Simulation summary

β-quartz GeO2; DFT (r2SCAN) (remark: doubtful: it includes the strain energy of another functional's geometry); ΔE (vs. P3221 phase): 84.19 meV atom⁻¹